| Compound | Space group | Method | Remark | Result |
|---|---|---|---|---|
| K2CdGeSe4 | No. 121 | PBEsol | - | hole effective mass (harmonic mean over directions) 0.879 m_0; VRH shear modulus G 12.24 GPa; Young's modulus (Voigt–Reuss–Hill average) 31.30 GPa; elastic stiffness constant C11 40.09 GPa; elastic stiffness constant C12 13.13 GPa |
| ordered AlAs0.5Sb0.5 | No. 115 | SCAN | - | hole effective mass (harmonic mean over directions) 0.213 m_0; VRH shear modulus G 37.64 GPa; Young's modulus (Voigt–Reuss–Hill average) 94.56 GPa; elastic stiffness constant C11 121.7 GPa; elastic stiffness constant C12 24.38 GPa |
| ordered GaP0.6As0.4 | No. 44 | PBEsol | - | hole effective mass (harmonic mean over directions) 0.176 m_0; VRH shear modulus G 49.13 GPa; Young's modulus (Voigt–Reuss–Hill average) 121.9 GPa; Poisson's ratio from the Hill-averaged bulk and shear moduli 0.241; empirically predicted hardness HV 7.419 GPa |
| MgPb2Br5Cl | No. 8 | PBEsol | - | hole effective mass (harmonic mean over directions) 1.004 m_0; VRH shear modulus G 8.57 GPa; Young's modulus (Voigt–Reuss–Hill average) 21.96 GPa; Poisson's ratio from the Hill-averaged bulk and shear moduli 0.282; longitudinal sound speed in the polycrystalline material 2.302 km/s |
| BaIn2TeSe3 | No. 5 | r2SCAN+SOC | - | hole effective mass (harmonic mean over directions) 0.670 m_0; ΔE_mix vs. I422 BaIn2Te4 and I422 BaIn2Se4 11.62 meV/atom |
| Mg2LiInS4 | I-42m | TASK | - | hole effective mass (harmonic mean over directions) 0.814 m_0 |
| ordered WSe1.25Te0.75 | No. 156 | optB86b-vdW | doubtful | hole effective mass (harmonic mean over directions) 1.247 m_0 |
| sodium strontium arsenide NaSrAs | No. 216 | optB88-vdW | doubtful | hole effective mass (harmonic mean over directions) 1.212 m_0 |
| In4AlSb3P2 | No. 8 | r2SCAN | - | hole effective mass (harmonic mean over directions) 0.101 m_0; highest phonon frequency at q = 0 for the cell used in the calculation 406.0 cm^-1; ΔE_mix vs. Imm2 In4AlSb5 and Imm2 In4AlP5 36.17 meV/atom |
| MgScNO | No. 51 | r2SCAN | - | hole effective mass (harmonic mean over directions) 0.577 m_0 |
| sodium silver bromide NaAg4Br5 | No. 139 | EV93 | - | hole effective mass (harmonic mean over directions) 0.773 m_0 |
| mercury cadmium zinc selenide HgCdZn6Se8 | No. 111 | PBEsol | - | hole effective mass (harmonic mean over directions) 0.176 m_0; VRH shear modulus G 24.00 GPa; Young's modulus (Voigt–Reuss–Hill average) 63.68 GPa; elastic stiffness constant C11 81.04 GPa; elastic stiffness constant C12 51.39 GPa |
| sodium silver gold chloride Na3Ag2AuCl6 | No. 12 | LDA | doubtful | hole effective mass (harmonic mean over directions) 2.070 m_0 |
| Cd2SnSSe2 | No. 156 | AM05 | - | hole effective mass (harmonic mean over directions) 0.561 m_0 |
| Hf2N2Te | Immm | WC | - | hole effective mass (harmonic mean over directions) 0.648 m_0 |
| Th3P4-type Ti3N4 | - | r2SCAN | - | hole effective mass (harmonic mean over directions) 2.663 m_0 |
| cesium potassium indium oxide CsKIn2O2 | No. 8 | LDA | - | hole effective mass (harmonic mean over directions) 1.060 m_0; VRH shear modulus G 15.11 GPa; Young's modulus (Voigt–Reuss–Hill average) 38.33 GPa; Poisson's ratio from the Hill-averaged bulk and shear moduli 0.269; longitudinal sound speed in the polycrystalline material 3.089 km/s |
| BSiAsN4 | No. 146 | PBEsol | - | hole effective mass (harmonic mean over directions) 1.273 m_0; VRH shear modulus G 62.13 GPa; Young's modulus (Voigt–Reuss–Hill average) 167.9 GPa; elastic stiffness constant C11 377.2 GPa; elastic stiffness constant C12 107.9 GPa |
| CdAsSe3 | No. 148 | mBEEF | doubtful | hole effective mass (harmonic mean over directions) 1.034 m_0 |
| MgZn3Se3Te | No. 38 | PBEsol | - | hole effective mass (harmonic mean over directions) 0.260 m_0 |
| In2Sb2TeSe5 | No. 6 | r2SCAN+D3(BJ) | - | hole effective mass (harmonic mean over directions) 0.529 m_0; highest phonon frequency at q = 0 for the cell used in the calculation 202.2 cm^-1; ΔE_mix vs. R3m InSbTe3 and R3m InSbSe3 20.92 meV/atom |
| RbTaOBr4 | C2 | r2SCAN+D3(BJ) | doubtful | hole effective mass (harmonic mean over directions) 1.644 m_0 |
| MgZnSiO4 | No. 74 | r2SCAN | - | hole effective mass (harmonic mean over directions) 0.918 m_0 |
| Cs2SI4 | No. 139 | PBEsol | doubtful | hole effective mass (harmonic mean over directions) 4.632 m_0 |
| KAgZnSeS | No. 2 | PBEsol | doubtful: it relaxed to a cell whose proportions differ from the given one's by over 8% | hole effective mass (harmonic mean over directions) 0.529 m_0; VRH shear modulus G 8.33 GPa; Young's modulus (Voigt–Reuss–Hill average) 22.35 GPa; Poisson's ratio from the Hill-averaged bulk and shear moduli 0.342; longitudinal sound speed in the polycrystalline material 2.828 km/s |
| LiIn2PS2 | I-4m2 | LAK | - | hole effective mass (harmonic mean over directions) 0.489 m_0 |
| sodium iridium selenide NaIrSe2 | No. 166 | PBEsol | - | hole effective mass (harmonic mean over directions) 0.951 m_0; VRH shear modulus G 29.72 GPa; Young's modulus (Voigt–Reuss–Hill average) 76.52 GPa; elastic stiffness constant C11 149.7 GPa; elastic stiffness constant C12 50.52 GPa |
| hafnium titanium tin carbide HfTi2SnC4 | No. 156 | TASK | doubtful | hole effective mass (harmonic mean over directions) 0.776 m_0 |
| BaCaPBr | No. 166 | r2SCAN | doubtful | hole effective mass (harmonic mean over directions) 7.691 m_0 |
| In2Ga2SSe3 | No. 8 | rMS-RPBEl | - | hole effective mass (harmonic mean over directions) 0.361 m_0 |
| Sr2SiO4 | Fddd | r2SCAN | doubtful | hole effective mass (harmonic mean over directions) 2.213 m_0 |
| scandium hafnium tantalum oxide ScHfTaO6 | No. 102 | PBEsol | - | hole effective mass (harmonic mean over directions) 2.101 m_0; VRH shear modulus G 99.76 GPa; Young's modulus (Voigt–Reuss–Hill average) 258.9 GPa; elastic stiffness constant C11 268.7 GPa; elastic stiffness constant C12 188.4 GPa |